monoclinic ZrO2 (space group P2_1/c), Zr-site Ru (RuZr), charge +1, spin 3/2, about C1 symmetry, nucleus: Zr with 7 O at 2.05 to 2.33 Å, 3.37 Å from the atom with the most spin
functional: r²SCAN on HSE06 geometries
remark: not checked against measurements
e²qQ/h (⁹¹Zr): -29.3 MHz

ordered Hf0.5Zr0.5O2 (space group Pc), N–Sr complex (NO–SrHf), polar orthorhombic phase, Hf and Zr in alternate (001) planes, charge +2, spin 1/2, on the O site with 2 Hf and 1 Zr at a mean 2.11 Å, about C1 symmetry, nucleus: Zr with 7 O at 2.05 to 2.44 Å, 3.3 Å from the atom with the most spin
functional: r²SCAN on HSE06 geometries
e²qQ/h (⁹¹Zr): -57.5 MHz
Voronoi spin population of the atom: 0.007 electrons

zircon (ZrSiO4), F–F complex (FO–FO), charge +1, spin 1/2, about C2 symmetry, nucleus: Zr with 6 O at 2.14 to 2.33 Å and 2 F at 2.32 Å, with the most spin
functional: r²SCAN on HSE06 geometries
remark: not checked against measurements; this charge is never the stable one
e²qQ/h (⁹¹Zr): -27.7 MHz

AlN, S–Zr complex (SN–ZrAl), charge +1, spin 1/2, about Cs symmetry, nucleus: Zr with 4 N at 2.04 to 2.42 Å and 1 S at 2.44 Å, part of the defect and with the most spin
functional: PBEsol on HSE06 geometries
remark: not checked against measurements
e²qQ/h (⁹¹Zr): -25.2 MHz

α-quartz SiO2 (space group P3_221), Zr–K complex (Zr_Si–K_i), charge 0, spin 1/2, about C1 symmetry, nucleus: Zr with 4 O at 1.98 to 2.03 Å, part of the defect and with the most spin
functional: PBEsol on HSE06 geometries
remark: not checked against measurements; this charge is never the stable one
e²qQ/h (⁹¹Zr): -61.8 MHz

baddeleyite-type HfO2, Sr–Zr complex (SrHf–ZrHf), charge -1, spin 1/2, about C1 symmetry, nucleus: Zr with 7 O at 1.94 to 2.29 Å, part of the defect, 3.84 Å from the atom with the most spin
functional: DFT-HSE06
e²qQ/h (⁹¹Zr): 37.0 MHz
η_Q: 0.72
Voronoi spin population of the atom: 0.000 electrons